| Crystal | Case | Method | Remark | d_Cl–H of the adsorbed species [Å] |
|---|---|---|---|---|
| HCl adsorbate on the Al termination of θ-CuAl2(001) with an existing chlorine adlayer of 5.5 atoms nm⁻² | periodic surface cell of 1.46 square nanometres | rev-vdW-DF2 | an adsorbed state may be short-lived | 1.32 |
| HCl(ads) on NiSi2(111) with Si termination | - | rev-vdW-DF2 | - | 1.31 |
| HCl adsorbate on the silicon-terminated (111) face of C54-structured TiSi2 already covered by 8.8 additional silicon atoms per square nanometer | periodic surface cell of 1.36 square nanometres | rev-vdW-DF2 | - | 1.32 |